compound	space group	case	functional	remark	result
hexagonal Pd2Si (palladium silicide)	No. 189	Si self-interstitial (Si(i))	DFT-r2SCAN	not checked against measurements; the vibrations may not be converged with the k-points; the crystal distorts easily, so it may depend on the cell; may be far off, as the crystal is nearly unstable	attempt frequency ν* along the c axis (Vineyard) 0.45 THz
Al surface vacancy at the fcc Al (110) surface	-	ideal cut	DFT-r2SCAN	not checked against measurements; this ideal face wouldn't be stable in equilibrium	harmonic TST attempt frequency for the [-110] hop 24 THz; magnitude of the imaginary frequency at the saddle point, along [-110] 2.4 THz
adsorbed Ta atom on the Si termination of C40 TaSi2(10-10)	-	top atoms shifted to the lowest form found in the cut's own cell	DFT-r2SCAN	not checked against measurements; its lowest form is Ta on Si's site plus Si adatom; a lower path may exist; may not be converged with the cell's size; uses lower magnetic states in which it wasn't relaxed; this form of the face wouldn't be stable in equilibrium	harmonic TST attempt frequency for the [010] hop 110 THz; magnitude of the imaginary frequency at the saddle point, along [010] 1.9 THz
Al vacancy on Al-terminated θ-CuAl2(211)	-	ideal cut, lowest-energy termination	DFT-r2SCAN	not checked against measurements; this ideal face wouldn't be stable in equilibrium	harmonic TST attempt frequency for the [-111] hop 21 THz; magnitude of the imaginary frequency at the saddle point, along [-111] 1.5 THz